Calculated properties

crystal & system & method & remark & Bader charge of the Zr atom [e] & total Bader charge of the ligands [e] & outward displacement of the Zr atom [Å] & length of the Zr atom's shortest bond to the surface [Å] & number of the Zr atom's remaining bonds to the surface \\
\hline
adsorbate-free m-ZrO2(-111) & top Zr atom (originally bonded to 6 O) carrying 2 acnac (the surface has 2 H on its O atoms; acnac = 4-iminopent-2-en-2-olate), 1.33 nm² cell & r²SCAN+rVV10 & a state may be metastable; crowded by its periodic images & 2.70 & -1.39 & 0.20 & 2.07 & 6 \\
(100)-oriented β-ZrF4 surface & top Zr atom (originally bonded to 6 F) carrying 2 Me2amd (the surface has 2 F fewer; Me2amd = N,N'-dimethylacetamidinate), 1.54 nm² cell & r²SCAN+rVV10 & a state may be metastable & 2.77 & -0.91 & 0.19 & 2.12 & 5 \\